Simulation summary

formula	space group	case	method	remark	result	measured
In3Ga2AlN6	Cm	at 8 GPa	GFN1-xTB (tight binding)	-	cell volume per atom 14 A^3/atom	-
CdCuS2	P3m1, #156	-	AM05	-	bulk modulus 66 GPa	-
AlB2-type magnesium diboride	P6/mmm, #191	-	rev-vdW-DF2	-	electronic density of states near the Fermi level (within about 0.2 eV) 0.229 states/eV per atom; Fermi-surface average of vF 8.633 10⁵ m/s	-
TiMoH	Cm, #8	-	PBEsol	-	ΔHf -0.2 eV per atom	-
ordered Sn0.5Ge0.5O2	C2/m, #12	-	r2SCAN	-	cell volume per atom 20 A^3/atom	-
ordered Hf0.25Zr0.75N	C2/m, #12	+2.4% strain applied along the [010] axis	PBEsol	-	electronic density of states near the Fermi level (within about 0.2 eV) 0.314 states/eV per atom; energy difference ΔE with respect to the unstrained lattice 7.423 meV atom⁻¹; uniaxial stress (tension positive) 8.504 GPa	-
AuIn4	Ccce, #68	-1% isotropic strain within the (010) plane	r2SCAN	-	first-shell Au bond distance (max.) 2.854 Å; strain perpendicular to the (010) plane 1.266 %	-
Ti2CN	Pmmn	-	r2SCAN	-	lattice parameter along the a axis 3.028 Å; b lattice parameter 4.278 Å; length of lattice vector c 6.074 Å; volumetric mass density 5.139 g/cm3; mean nearest-neighbour distance 2.127 Å; shortest bond length from N to its first coordination sphere 2.139 Å	-
Rb2AgSb	Cmcm	-0.8% biaxial strain in the (100) plane	PET-OMat-S (machine-learned potential)	-	energy difference ΔE with respect to the unstrained lattice 0.581 meV atom⁻¹; mean biaxial stress (tension positive) -0.300 GPa	-
Ga6InN7	R-3m, #166	-	PBEsol	-	average electron effective mass 0.22 mₑ	-
Zr3Mo2CrN6	P3m1, #156	-	PBEsol	not the ground state	electronic density of states near the Fermi level (within about 0.4 eV) 0.467 states/eV per atom; spin polarization near EF 8.22 %; max. atomic spin moment ms 1.711 μ_B	-
ordered Sn0.5625Si0.4375	Cmm2, #35	+0.8% isotropic strain within the (001) plane	PBEsol	-	first-shell Sn bond distance (max.) 2.781 Å; strain perpendicular to the (001) plane -0.749 %	-
LiPd7	Fm-3m, #225	-	GFN1-xTB (tight binding)	-	polycrystalline P-wave velocity 3.913 km s⁻¹; vt (polycrystal) 1.483 km s⁻¹; θD from elastic constants 201.5 K	-
ZrSiC2	R3m, #160	+0.75% strain applied along the [0001] axis	WC	-	energy difference ΔE with respect to the unstrained lattice 0.645 meV atom⁻¹; uniaxial stress (tension positive) 2.302 GPa	-
Cr4Ir2O9F2	C2/m, #12	-	PBE+U	-	cell volume per atom 12 A^3/atom	-
TlGaS2 (thallium gallium disulfide)	-	2D form, in the unit cell of TlGaSe2	PET-OMAD-S (machine-learned potential)	without LO-TO splitting	ω_max(Γ) 279 cm⁻¹	-
TiMoN2	P-3m1, #164	-	revPBE	-	calculated band-gap energy 0.0 eV	-
AgIn	P2/m, #10	-	r2SCAN	-	calculated band-gap energy 0.0 eV	-
MoCrTe6	Fm-3m, #225	-	PBE	-	cell volume per atom 37 A^3/atom	-
Cd3Hg3S5Se	P3m1, #156	-2% isotropic strain within the (0001) plane	PBEsol	-	calculated band-gap energy 0.0 eV	-
CaIrO3-type Ga2O3	Cmcm	-	r²SCAN+D4	-	relative energy vs. the C2/m polymorph 269.5 meV atom⁻¹	-
tetragonal BaO2	I4/mmm	+1% biaxial strain in the (110) plane	PBE	-	ε(0) 20	unstrained BaO2 (I4/mmm): static permittivity 10.7 (298 K, at 2 MHz)
Cd2SnSiN4	Pc, #7	shear strain of +1.5% between the [010] and [001] directions	r²SCAN+rVV10	-	harmonic mean of the directional hole effective masses 0.515 mₑ	-
Tl8TeS3Se4	P3m1	on the lattice of In8TeS3Se4	PBE+D3(BJ)	-	electronic density of states near the Fermi level (within about 0.4 eV) 0.116 states/eV per atom	-